Calculations on the fcc Al Σ3(111)[1-10] symmetric tilt GB (coherent twin) with Mg solute (areal solute density 1.21 atoms/nm²) with PBEsol (remark: the same calculation in r2SCAN missed its lab check; the solute's site lies off the boundary plane) yield a minimum segregation energy over all sites, relative to the most stable bulk Al site (negative if bound) of -0.03 eV.